Simulation summary

Sn2H2Cl4 (P21/c), at p = 2 GPa by DFT-LDA → hole mass (harmonic mean over directions) 1.164 m_e
Sc2W2BC2 (P1) by OFR2 → density of states within about 0.4 eV of the Fermi level 0.427 states/eV per atom